First-principles data

Compound & Symmetry & Case & Theory & Remark & Result \\
\hline
a-InGaZnO (In:Ga:Zn = 5:1:3) & - & In atom (bonded to 5 O; to 6 O without the defect; 2.62 Å from the defect) at an O vacancy (charge +2; the missing O was bonded to 2 In and 2 Zn; nearest metals Zn at 2.3 Å, In at 2.6 Å, Zn at 2.8 Å, In at 2.8 Å and Ga at 3.1 Å) & r²SCAN & not checked against measurements; a learned potential made the glass; includes a lasting rearrangement of the glass; without the cell's charged background, about 0.2 eV higher per unit of positive charge; with the core hole its sign may differ & initial-state In 1s core-level binding energy shift relative to the In average in the defect-free film 0.07 eV; initial-state In 1s core-level binding energy shift relative to the same atom in the defect-free structure 0.28 eV \\
SiC & P63mc & Sn on Si's site at the stacking fault (4,1) on (0001), 4H polytype, Zhdanov numbers counted towards the Si face, charge 0 & PBEsol on rescaled r²SCAN geometries (VASP) & not checked against measurements & ΔE_seg = E(site nearest fault plane) − E(bulk hexagonal site) 0.041 eV; segregation energy at the most stable site near the fault (relative to the bulk hexagonal site, negative if bound) -0.001 eV \\
dissociation of adsorbed CH3NH into adsorbed CH3N and H on Ni(111) & - & - & RPBE//rev-vdW-DF2 & not checked against measurements & reaction energy for separately adsorbed reactants and products -0.46 eV \\
monoclinic ZnGaInO4 & P2/m & Al_Ga-F_i, Ga and Zn ordered in rows, charge +2, spin 3/2, about C1 symmetry, nucleus: Al with 5 O at 1.82 to 1.96 Å and 1 F at 1.84 Å, part of the defect, 1.96 Å from the atom with the most spin & PBEsol on HSE06 geometries & - & ²⁷Al nuclear quadrupole coupling constant (NQCC) 5.76 MHz; Voronoi atomic spin population ρ -0.005 electrons \\
oxygen vacancy (V_O) in amorphous indium gallium zinc oxide with In:Ga:Zn = 2:3:1 & - & Fermi energy at E_C, chemical potential set by ½O2 & HSE & a learned potential made the glass; not checked against measurements & std. dev. over samples of E_f at the most stable site, charge +2 0.18 eV; std. dev. over samples of E_f at the most stable site, charge 0 0.15 eV \\
gas-phase reaction AlH3 → AlH + H2 & - & - & ωB97M(2)//PBE0-D3(BJ) & not checked against measurements & one-step enthalpy of the transition state relative to the reactants at 298 K 282.0 kJ/mol \\
OH-terminated amorphous MoO3 (4.1 groups/nm², a model for natively oxidized Mo) relative to OH-terminated amorphous SiO2 (4.1 groups/nm²) & - & initial uptake of HfCl4 after the inhibitor (dimethylamino)trimethylsilane (100 Pa; a layer with a one-molecule gap in each cell wherever it stays), precursor partial pressure 10 Pa & transition-state theory on r²SCAN+rVV10 (no better than guessing on published processes) & this method missed its lab check on sticking probabilities; first steps on ideal surfaces, not a film's selectivity; one patch of a glass that a learned potential made; the slab has a lower form; this approach missed its lab check on selectivity; uptake on SiO2 may be too high; uptake on oxidised Mo is rough & log₁₀ of the uptake-rate ratio of oxidized Mo to SiO2 at 150 °C 1.5 \\
a-InGaZnO (In:Ga:Zn = 2:1:1) & - & Zn atom (bonded to 5 O; to 4 O without the defect; 3.45 Å from the defect) at interstitial H (charge -1; as a hydroxyl; nearest metals In at 2.7 Å, In at 2.8 Å, In at 2.9 Å, Ga at 2.9 Å and Ga at 2.9 Å) & HSE06 on r²SCAN geometries & such values missed their lab check; a learned potential made the glass; metals trap two of the electrons, and in HSE06 such forms are almost never as stable as charge +1; includes a lasting rearrangement of the glass & C_Q (e²qQ/h) of ⁶⁷Zn -22.6 MHz \\
Ga2O3 (amorphous) & - & O atom (bonded to 3 Ga; 3.11 Å from the defect) at an O vacancy (charge 0; the missing O was bonded to 3 Ga; nearest metals Ga at 1.3 Å, Ga at 1.7 Å, Ga at 3.0 Å, Ga at 3.2 Å and Ga at 3.3 Å) & HSE06 on r²SCAN geometries & such values missed their lab check; a learned potential made the glass; includes a lasting rearrangement of the glass & oxygen-17 quadrupolar coupling C_Q 5.98 MHz \\
amorphous Si3N4 with 4.3 NH2 and 4.3 NH per 100 Å² of surface & - & reaction N-H* + Ru(EtCp)2 → N-Ru(EtCp)* + EtCpH (Ru(EtCp)2 = bis(ethylcyclopentadienyl)ruthenium) at a full inhibitor layer of HCOOH (bound by HCOOH + NH2* → CHO2* + NH3; 4.3 per nm²), less one molecule per cell,, supercell area of 1.16 nm² & ωB97M-V//r²SCAN+rVV10 & not checked against measurements; an unconfirmed saddle; crowded by its periodic images; its edge-sharing tetrahedra may be unusually reactive; one patch of a glass that a learned potential made; the slab has a lower form & transition-state energy relative to the adsorbed state 3.33 eV \\
theta-Al2O3 & - & Al-vacancy-assisted migration of Al-site Ge, path: the lowest for long-range travel along one line, charge -2 & r²SCAN & not checked against measurements & diffusion barrier at -1.5% volume change under isotropic (hydrostatic) strain 2.963 eV; diffusion barrier at +1.5% volume change under isotropic (hydrostatic) strain 3.030 eV; E_m at -2% biaxial (001) in-plane strain 2.973 eV; E_m at +2% biaxial (001) in-plane strain 2.879 eV; activation energy for migration with uniaxial stress along [100] giving -1% strain 2.911 eV; activation energy for migration with uniaxial stress along [100] giving +1% strain 3.066 eV \\
gaseous iPrCp & - & name: isopropylcyclopentadienyl radical & r²SCAN-D4//ωB97X-D3(BJ) & not checked against measurements & IE_v 7.80 eV; IP_ad (cation rearranges during geometry optimization) 7.05 eV; vertical electron affinity (VEA) 1.41 eV; VDE (anion) 1.81 eV \\
gaseous RhCl(PF3) & - & name: chloro(trifluorophosphine)rhodium & PBE0-D3(BJ)//ωB97X-D3(BJ) & a ground state's spin is unsure & ΔE_elec(singlet − triplet) 0.20 eV \\
the reaction TiHNCl* → TiHCl* + N* on N/Ti-terminated TiN(100) & - & - & harmonic transition-state theory on RPBE//rev-vdW-DF2 & - & log10(k_f/s⁻¹) at 200 °C -19.9; log10(k_f/s⁻¹) at 300 °C -14.2; log10(k_f/s⁻¹) at 400 °C -10.1; log10 of the backward rate constant in site⁻¹ s⁻¹ at 300 °C and unit coverages 11.4 \\
reaction [GeF2(OH)2(H2O)2] + HF ⇌ [GeF3(OH)(H2O)2] + H2O in aqueous solution & - & - & ωB97M-V/C-PCM//B3LYP-D4 with no outer waters & not checked against measurements, and ωB97M-V/SMD's mean absolute error on binding constants is 8.1 log units & log10 equilibrium constant (25 °C) 5.3 \\
gaseous AlH2(NH2) & - & name: amidodihydridoaluminium & B2GP-PLYP-D3(BJ)//ωB97X-D3(BJ) & not checked against measurements & first adiabatic ionization energy 9.45 eV \\
transformation of H3PO4 plus GeH(OH)(GeH3)2 into H2O plus P(O)(OH)2(OGeH(GeH3)2) under aqueous conditions & - & undissociated species, c = 1 mol/L, pure H2O as implicit solvent only & PBE0-D3(BJ)/SMD//B3LYP-D4 & checked against only a few measurements & reaction free energy at 25 °C -13.5 kJ/mol \\
reaction HCOOH* → CHOH* + O* on Rh(211) precovered with 1.7 hfac per nm² & - & 1.78 nm² cell, hfac: hexafluoroacetylacetonate & harmonic transition-state theory on r²SCAN+rVV10//rev-vdW-DF2 & the same calculation in rev-vdW-DF2 missed its lab check on clean surfaces' barriers; the search may have missed a lower arrangement of the layer; the slab's lower magnetic state isn't used & log10(k_f/s⁻¹) at 200 °C -0.2; log10(k_f/s⁻¹) at 300 °C 2.0; log10(k_f/s⁻¹) at 400 °C 3.5; log10 of the backward rate constant in site⁻¹ s⁻¹ at 300 °C and unit coverages 3.0 \\
the gas-phase silylation RhCl(CO)2 + Si2Cl6 → Rh(SiCl3)(CO)2 + SiCl4 & - & - & ωB97M-V//ωB97X-D3(BJ) & not checked against measurements & enthalpy change from reactants to products at 298 K -89.4 kJ/mol; Gibbs free energy change for the reaction at 100 °C and 1 bar -85.4 kJ/mol; Gibbs free energy change for the reaction at 200 °C and 1 bar -84.7 kJ/mol; Gibbs free energy change for the reaction at 300 °C and 1 bar -84.2 kJ/mol; Gibbs free energy change for the reaction at 400 °C and 1 bar -83.7 kJ/mol \\
zinc-blende InP & - & H_i center, charge +1, atom: P with 1 H at 1.42 Å and 3 In at 2.58 Å, 1.4 Å from the defect & PBEsol ΔSCF on r²SCAN geometries & such values missed their lab check, which had only other elements; one k-point can split like atoms by about 0.3 eV & change in phosphorus 2p binding energy from its perfect-crystal value 0.86 eV \\
reaction Ir(C2H4)2Cp(g) + 20 N2O(g) → Ir(s) + 9 CO2(g) + 9/2 H2(g) + 20 N2(g) + 2 H2O(g) & - & - & r²SCAN+rVV10//rev-vdW-DF2 & this method missed its lab check, putting depositions too far uphill & ΔE_rxn (electronic) -48.96 eV; Gibbs reaction energy at 200 °C, all gases at 1 bar each -60.37 eV; Gibbs reaction energy at 300 °C, all gases at 1 bar each -62.41 eV; Gibbs reaction energy at 400 °C, all gases at 1 bar each -64.49 eV \\
Mo(110) (clean surface) & - & reaction [C5H7O2]* + Hf(NMe2)4 → NMe2* + [C5H7O2]Hf(NMe2)3* (Hf(NMe2)4 = tetrakis(dimethylamido)hafnium) at a full inhibitor layer of acetylacetone (enol) (bound by Hacac → C5H7O2* + ½ H2; 3.3 per nm²), less one molecule per cell,, surface cell area 1.54 nm², p = 10 Pa & transition-state theory on rev-vdW-DF2//r²SCAN+rVV10 & not checked against measurements; the product can fall back, so it assumes a further step that takes 1 s; the reference layer relaxed to a lower form; with estimated vibrations & log10(net TOF / s⁻¹) at 150 °C, without competing reactions -19.7; log10(net TOF / s⁻¹) at 250 °C, without competing reactions -19.6; log10(net TOF / s⁻¹) at 350 °C, without competing reactions -19.5 \\
the reaction chain-C6* → CCCCC* + C* on Ni-terminated δ-Ni2Si(100) (axes b < a < c) & - & chain-C6: a chain of bare carbon atoms & harmonic transition-state theory on optB88-vdW//rev-vdW-DF2 & the same calculation in rev-vdW-DF2 missed its lab check on barriers; the barrier may be too low, as DFT didn't follow the whole path & log10(k_f/s⁻¹) at 200 °C -5.0; log10(k_f/s⁻¹) at 300 °C -1.9; log10(k_f/s⁻¹) at 400 °C 0.3; log10 of the backward rate constant in site⁻¹ s⁻¹ at 300 °C and unit coverages 7.2 \\
freestanding ZrO2 membrane with (001) faces and 6 cation layers, derived from the polar oIII polymorph (Pca2_1) & - & c is the polar axis, NH on O sites at 1 per 27 Å² on each surface, faces assigned from the as-cleaved polarization & one-shot HSE06 on r²SCAN+rVV10 orbitals and geometries & not checked against measurements; the film left that phase as it relaxed, and what it became depends on the search; rough, as the bare film leaves this phase & surface functionalization energy per O replaced by NH (from the bare film, reactant NH3, byproduct H2O, negative if downhill) 0.806 eV \\